{"compound": "YInCu2O4", "space_group": "P2/m", "method": "SCAN+rVV10", "remark": "doubtful: it includes the strain energy of another functional's geometry", "formation energy referenced to the R-3m phases of YCuO₂ and InCuO₂ [meV/atom]": 27.84}